First-principles data

Crystal	Space group	Case	Functional	Remark	Result
Sr2Ni4Ga3Sn	C222	Cu_{Ni} (site 2 of 3), sublattice concentration 1/12	HSE06	-	density of electronic states g(E) within roughly 0.4 eV on either side of the Fermi level 0.406 states/eV per atom
TaSn2SSe5	Cm	sheet, 2 layers	HSE06+D3(BJ)	doubtful	electron work function 5.33 eV
(100) Pt2CuIn surface	I4/mmm	8.1 Å thick film	LDA	-	density of electronic states g(E) within roughly 0.2 eV on either side of the Fermi level 0.436 states/eV per atom
PtCoO2	R-3m	Lu substituting for Pt, 1 in 7	r2SCAN	-	lattice parameter a 2.846 Å; length of lattice vector c 17.97 Å; avg. dopant–NN distance (2 neighbors) 2.123 Å; volumetric strain based on volume per atom 2.714 %
(10-10) Mg3Y2Au4 surface	P-3m1	4.1 Å thick film	MS0	-	calculated band gap 0.00 eV
SrAg3Ga9	P-1	-	HSE06	-	density of electronic states g(E) within roughly 0.4 eV on either side of the Fermi level 0.293 states/eV per atom
(001) PbF3 surface	Fm-3m	18.0 Å thick film	r2SCAN	-	surface energy σ 0.17 J/m²
Pb4SnSe4Te	Cm	(010) surface, 8.7 Å film	SG4	doubtful: it includes the strain energy of another functional's geometry	surface energy σ 0.34 J/m²